Q: What does WC give for the (010) surface of Mg3SeTe2 (space group Cc) (20.0 Å film)?
A: The EA is 3.23 eV.

Task: estimate the r2SCAN meta-GGA result for a neutral Pd-on-Fe antisite (next to 8 Co and 4 Fe) in Fe3Co7Pd2 (space group Pmmm) (36-atom cell).
Answer: mean outward displacement of first-shell atoms from the defect site 0.016 Å and largest displacement magnitude among host-lattice atoms 0.068 Å

Q: What does DD-PBE0 give for H on the O site (site 4 of 4) in Ba2ZnSi2O7 (space group C2/c) (site fraction 1/14)?
A: The calculated maximum gap around the Fermi energy is 4.109 eV, the calculated occupied-unoccupied gap is 2.916 eV, the total spin moment ms of the cell is 1 μ_B and the highest spin magnetic moment among all atomic sites is 0.109 μ_B.

Task: estimate the HISS result for Pb on the Sb site in Ti4AuSbN2 (space group P-6m2) (site fraction 1/4).
Answer: density of states within about 0.4 eV of the Fermi energy 0.504 states/eV per atom

Q: What does OFR2 give for the Ba3CrN3(0001) surface (space group P63/m) (13.5 Å thick film)?
A: The density of states within about 0.2 eV of the Fermi energy is 0.256 states/eV per atom.

Q: What does r2SCAN-L give for As substituting for Se in Pb4SSe2Te (space group Cmmm) (1 in 8) (remark: doubtful: it includes the strain energy of another functional's geometry)?
A: The substitutional energy is 1.81 eV.

Task: estimate the HSE06 hybrid DFT result for neutral antisite Cd on the Cu sublattice in LaCuCdAs2 (space group P3m1) (supercell size: 45 atoms, reference: pure elements) (remark: doubtful: it includes the strain energy of another functional's geometry).
Answer: formation enthalpy 0.48 eV

Task: estimate the r2SCAN meta-GGA result for antifluorite Ca2Sn.
Answer: lattice constant a 7.544 Å

Task: estimate the PET-OMat-S (machine-learned potential) result for the Cs2SrMnBr6(10-10) surface (space group P-3m1) (20.0 Å thick film).
Answer: surface energy γ 0.05 J/m^2

Task: estimate the r2SCANh result for MgCd5Zn6S9Se3 (space group Cm) (dopants far apart).
Answer: calculated maximum gap around the Fermi energy 1.881 eV and calculated occupied-unoccupied gap 1.881 eV

Task: estimate the HSE06 hybrid DFT result for the MgPb3S4(10-10) surface (space group R-3m) (5.8 Å thick film).
Answer: IP 5.16 eV

Q: What does r2SCAN meta-GGA give for neutral antisite Cu on the Rh sublattice in RhCu2Al4 (space group Cmmm) (supercell size: 42 atoms, reference: pure elements)?
A: The formation enthalpy is 2.15 eV.

Task: estimate the DFT-LDA result for a neutral Ba vacancy (next to 2 Se and 4 Te) in Ba4SeTe3 (space group Cmmm) (32-atom cell) (remark: doubtful: the moment doesn't fit the electron count, so bands are partly filled on this k-mesh).
Answer: total spin moment ms of the cell 1.145 μ_B and highest spin magnetic moment among all atomic sites 0.150 μ_B

Q: What does r2SCAN meta-GGA give for the MgZr2Au3(110) surface (space group P4/mmm) (8.7 Å thick film)?
A: The surface energy γ is 1.30 J/m^2.

Task: estimate the PET-OMat-S (machine-learned potential) result for In on the Zn site (site 1 of 3) in YbZn11 (space group I41/amd) (site fraction 1/22).
Answer: substitutional energy 0.46 eV

Q: What does HSE06 hybrid DFT give for the La4CuZn(110) surface (space group P4/mmm) (5.2 Å thick film)?
A: The calculated E_gap is 0.00 eV.